Computed values

Q: What does r²SCAN give for Ir3ZrSi2 (space group C2/m)?
A: The average Bader volume of Zr is 13.6 Å3, the average Bader volume of Ir is 20.3 Å3 and the average Bader volume of Si is 9.0 Å3.

Task: estimate the r²SCAN result for CoMoP (space group Pnma).
Answer: size of the Co NMR quadrupolar coupling C_Q 12.5 MHz, highest pure quadrupole resonance frequency of cobalt 2.56 MHz, zz component of the P electric-field-gradient tensor in its principal axis system -2.08 ×10²¹ V/m² and η_Q(P) 0.53

Task: estimate the r²SCAN+rVV10 result for RbNaAg2Br4 (space group I222).
Answer: Ag–Br nearest-neighbor distance 2.54 Å, Na–Br nearest-neighbor distance 2.81 Å and Rb–Br nearest-neighbor distance 3.42 Å

Task: estimate the r²SCAN result for Ta3Ge2 (space group P4/mbm).
Answer: Re ε_r at 633 nm wavelength -0.83 and dielectric loss factor ε″ at 633 nm wavelength 25

Q: What does r²SCAN give for Ir5La (space group P6/mmm)?
A: The average Bader volume of La is 19.0 Å3 and the average Bader volume of Ir is 17.5 Å3.

Task: estimate the r²SCAN result for AlIn2Mg9 (space group P4/mmm).
Answer: R(450 nm) 84 %, R(550 nm) 82 %, R(633 nm) 83 % and R(650 nm) 83 %

Task: estimate the r²SCAN result for SnRh3Sr3 (space group Cmcm).
Answer: spectral width of the indefinite-permittivity range 0.00 eV and avg. Im ε_inter for λ from 800 to 2500 nm 26

Task: estimate the r²SCAN result for Ti2LaNaO6 (space group Pmn2_1).
Answer: energy separation between the two highest valence bands 0.00 eV

Task: estimate the r²SCAN result for Cs2AmAs2O8 (space group I4_1/amd).
Answer: formation energy per atom -2.0 eV atom⁻¹

Task: estimate the r²SCAN result for HfAgTlS3 (space group P2_1/m).
Answer: mean Bader charge on thallium atoms 0.67 e, mean Bader charge on silver atoms 0.30 e, mean Bader charge on hafnium atoms 2.23 e and mean Bader charge on sulfur atoms -1.07 e

Task: estimate the r²SCAN result for PtSr4O6 (space group R-3c).
Answer: shear modulus 54.8 GPa, tensile modulus 140 GPa, Poisson's ratio ν 0.28, crystal density 6.52 g/cm^3, bulk modulus 104 GPa and elastic anisotropy index Aᵁ 0.22

Q: What does r²SCAN give for HfTiInC (space group P63mc)?
A: The Fermi-level density of states g(E_F) in the presence of SOC is 0.26 per eV per atom.